DFT results

RaIn₂P₂ (P6₃/mmc, #194), In-site Pb, 1 out of 12 | DFT (r2SCAN) (remark: doubtful) | substitutional energy 1.15 eV
Cu₂GeS₂Te (Imm2, #44), S-site As, 1 out of 10 | PET-OMAD-S (machine-learned potential) | substitutional energy 1.11 eV
Cd3ZnS3Te (R3m), Se substituting for Te, 1 in 4 | hybrid DFT (HSE06) (remark: doubtful: it includes the strain energy of another functional's geometry) | substitutional energy -0.62 eV
Y2FeIr4P3 (C222), Au substituting for Ir (site 2 of 3), 1 in 12 | DFT (r2SCAN) | substitutional energy 2.08 eV
L12 VRh₃, vanadium-site In, 1 out of 8 | PET-OMat-S (machine-learned potential) | substitutional energy 0.80 eV
Mn3Al4 (I4/mmm), Re substituting for Mn (8-fold site), 1 in 15 | PET-OMat-S (machine-learned potential) | substitutional energy 0.28 eV
La₂Rh₃PtP₄ (C222, #21), Rh-site Ru (4-fold site), 1 out of 9 | DFT-PBEsol | substitutional energy 0.29 eV
W4Ag (I4/m), Mg substituting for Ag, 1 in 5 | DFT (r2SCAN) | substitutional energy -1.02 eV
Zr₆AuBi₂ (P31m, #157), Zr-site Nb (11-fold site), 1 out of 18 | DFT-PBEsol | substitutional energy 1.19 eV
Mg2C3 (C2/m), Au substituting for Mg, 1 in 16 | DFT (r2SCAN) | substitutional energy 3.49 eV
Y₂Au₃Al₄Sn (C222, #21), Al-site Ga (site 1 of 3), 1 out of 12 | PET-OMAD-S (machine-learned potential) | substitutional energy 0.27 eV
CaZnO₂ (P3₁21, #152), Zn-site Ga, 1 out of 9 | WC (remark: doubtful: it includes the strain energy of another functional's geometry) | substitutional energy 0.33 eV
V2Se (P4/nmm), I substituting for Se, 1 in 8 | HSE06+D3(BJ) (remark: doubtful: it includes the strain energy of another functional's geometry) | substitutional energy 1.70 eV
MgCd₃Hg₃S₇ (P1, #1), Cd-site Al (site 1 of 3), 1 out of 6 | DFT (LDA) (remark: doubtful: it includes the strain energy of another functional's geometry) | substitutional energy -0.57 eV
hexagonal HgO, O-site Se, 1 out of 12 | r²SCAN+D3(BJ) | substitutional energy 0.97 eV
Ta2Nb3VN6 (P-6m2), Sn substituting for Nb (site 2 of 2), 1 in 12 | DFT-PBEsol | substitutional energy 5.46 eV